1. gamma-CuBe, (Be_Cu + Cu_Be) defect complex, charge: 0: DFT (r2SCAN) energy required to interchange two atoms on nearby lattice sites 0.73 eV
2. Ni2ZrSn [#225], (Ni_Sn + Sn_Ni) defect complex, charge: 0: DFT (r2SCAN) energy required to interchange two atoms on nearby lattice sites 2.69 eV
3. ScPdPtGa [#216], (Pd_Pt + Pt_Pd) defect complex, charge: 0: DFT (r2SCAN) energy required to interchange two atoms on nearby lattice sites 0.18 eV
4. Hf6Pd7Ga16 [#225], (Ga_Hf + Hf_Ga) defect complex, charge: 0: DFT (r2SCAN) (remark: ends as another defect, in which an exchanged atom lies far from the site that it was given) energy required to interchange two atoms on nearby lattice sites -0.37 eV
5. Ti3Pt5 [#72], (Pt_Ti + Ti_Pt) defect complex, charge: 0: DFT (r2SCAN) energy required to interchange two atoms on nearby lattice sites 1.56 eV
6. Ga3AlP4 [#215], (Al_Ga + Ga_Al) defect complex, charge: 0: DFT (r2SCAN) energy required to interchange two atoms on nearby lattice sites -0.01 eV
7. chalcopyrite zinc silicon diphosphide, (Si_Zn + Zn_Si) defect complex, charge: 0: DFT (r2SCAN) energy required to interchange two atoms on nearby lattice sites 1.35 eV
8. Ti4InN [Cmcm], In and Ti on each other's sites, charge: 0: DFT (r2SCAN) energy required to interchange two atoms on nearby lattice sites 2.13 eV
9. La2ZnO4 [#62], (La_Zn + Zn_La) defect complex, charge: 0: DFT (r2SCAN) (remark: ends as another defect, in which an exchanged atom lies far from the site that it was given) energy required to interchange two atoms on nearby lattice sites 2.55 eV
10. Ti5Ge3 [P63/mcm], Ge and Ti on each other's sites, charge: 0: DFT (r2SCAN) (remark: ends as another defect, in which an exchanged atom lies far from the site that it was given) energy required to interchange two atoms on nearby lattice sites 4.16 eV
11. MnY4OSe6 [No. 186], single Mn ↔ Y site swap, charge: 0: DFT (r2SCAN) energy required to interchange two atoms on nearby lattice sites 1.41 eV
12. NiCu3 [Pm-3m], Cu and Ni on each other's sites, charge: 0: DFT (r2SCAN) energy required to interchange two atoms on nearby lattice sites -0.05 eV
13. AgIn3P2Se2 [#115], (Ag_In + In_Ag) defect complex, charge: 0: r2SCAN+rVV10 energy required to interchange two atoms on nearby lattice sites 0.66 eV
14. zinc orthosilicate-III [#62], (Si_Zn + Zn_Si) defect complex, charge: 0: DFT (r2SCAN) energy required to interchange two atoms on nearby lattice sites 3.54 eV
15. Sr2YGaTe5 [#36], (Sr_Y + Y_Sr) defect complex, charge: 0: r2SCAN+rVV10 energy required to interchange two atoms on nearby lattice sites 0.81 eV
16. D0c Pt3Al, (Al_Pt + Pt_Al) defect complex, charge: 0: DFT (r2SCAN) energy required to interchange two atoms on nearby lattice sites 1.55 eV
17. T′-La-438, (La_Ni + Ni_La) defect complex, charge: 0: r2SCAN+U (remark: ends as another defect, in which an exchanged atom lies far from the site that it was given) energy required to interchange two atoms on nearby lattice sites 2.68 eV
18. monoclinic niobium(IV) telluride, (Nb_Te + Te_Nb) defect complex, charge: 0: r2SCAN+rVV10 (remark: ends as another defect, in which an exchanged atom lies far from the site that it was given) energy required to interchange two atoms on nearby lattice sites 3.74 eV
19. inverse perovskite Sc3InC, (In_Sc + Sc_In) defect complex, charge: 0: DFT (r2SCAN) energy required to interchange two atoms on nearby lattice sites 5.68 eV
20. CaAl4 [#139], (Al_Ca + Ca_Al) defect complex, charge: 0: DFT (r2SCAN) energy required to interchange two atoms on nearby lattice sites 2.79 eV
21. Ba2FeWO6 [#71], (Fe_W + W_Fe) defect complex, charge: 0: r2SCAN+U energy required to interchange two atoms on nearby lattice sites 1.84 eV
22. CeAuSn [#186], (Au_Sn + Sn_Au) defect complex, charge: 0: DFT (r2SCAN) energy required to interchange two atoms on nearby lattice sites 1.39 eV
23. Pd8Te [#139], (Pd_Te + Te_Pd) defect complex, charge: 0: DFT (r2SCAN) energy required to interchange two atoms on nearby lattice sites -0.06 eV
24. BaPt2 [#227], (Ba_Pt + Pt_Ba) defect complex, charge: 0: DFT (r2SCAN) energy required to interchange two atoms on nearby lattice sites 4.29 eV